DFT results

Task: estimate the r²SCAN+rVV10 result for the etch step (*O)2SiF2 + CHF3(g) → (*O)SiF3 + *OCHF2 (CHF3 breaking the Si-O back bond; once the site has reacted with 1 HF) on a-SiO₂ (4.1 OH/nm²) (Si center, neighbors before reaction F (1.57 Å), F (1.58 Å), O (1.60 Å) and O (1.61 Å), scission of the 1.61 Å bond, 1.45 nm² cell) (remark: one patch of a glass that a learned potential made; one site of one small amorphous model; the saddle may be that of another motion; the surface is metastable, as it has a lower form).
Answer: change in the slab's outward dipole per simulation cell on going from the unreacted surface to the saddle point -0.27 e Å

Q: What does r²SCAN+rVV10 give for the etch step ClF3(g) → ClF (near the surface, with no covalent bond to it) + 2 F (each on 1 Si) (ClF3 breaking its Cl-F bond) on bare Si(100) slab with p(2×2) dimer buckling (cell area 1.18 nm²)?
A: The change in the slab's outward dipole per simulation cell from the unreacted surface to the products before desorption is -0.23 e Å.

Q: What does r²SCAN+rVV10 give for the etch step (*N)SiF3 + HF(g) + NH3(g) → *NH + NH3(g) + SiF4(g) (HF breaking the last Si-N back bond, with NH3 as the proton's relay; once the site has reacted with 2 HF) on β-Si3N4(0001) with 6.0 OH and 6.0 NH per nm² (1.50 nm² cell) (remark: the surface is metastable, as it has a lower form)?
A: The shift in the out-of-plane dipole per cell relative to the pre-step surface (positive toward vacuum, after reaction and loss of any volatile product) is 0.48 e Å.

Q: What does r²SCAN+rVV10 give for the reaction Si2H5* + H* → SiH2* + SiH4(g) (elimination from an adsorbed fragment; the group's SiH3 leaves with the other site's H, and its Si atom bonds to that site) at two bonded surface atoms (Ge-Si2H5 and Ge-H) on otherwise H-terminated Si(110) (cell area 1.25 nm²)?
A: The μz(TS) − μz(initial surface) per cell with z pointing out of the surface is -0.18 e Å, the net Hirshfeld charge on the reacting Ge centre at the saddle point is 0.12 e, the net Hirshfeld charge on the reacting H centre at the saddle point is -0.08 e and the shift in the cell's dipole toward the vacuum after the step and purge of any gaseous product, referenced to the pre-step surface is 0.06 e Å.

Q: What does r²SCAN+rVV10 give for the etch step (*Ge)2GeF2 + HF(g) + H2O(g) → (*Ge)GeF3 + *GeH + H2O(g) (HF breaking the Ge-Ge back bond, with H2O as the proton's relay; once the site has reacted with 1 HF) on H-terminated Ge(100)-(2×1) (one H per dimer atom) (cell area 1.28 nm²)?
A: The change in the slab's outward dipole per simulation cell on going from the unreacted surface to the saddle point is 0.35 e Å, the TS Hirshfeld charge (reacting F atom) is -0.23 e, the TS Hirshfeld charge (reacting O atom) is -0.10 e and the shift in the out-of-plane dipole per cell relative to the pre-step surface (positive toward vacuum, after reaction and loss of any volatile product) is -0.13 e Å.